2H-TaSe2 in P63/mmc, (0001) surface, slab: large / BEEF-vdW, on RPBE's structures / BEEF-vdW adsorption energy of OOH: 4.26 eV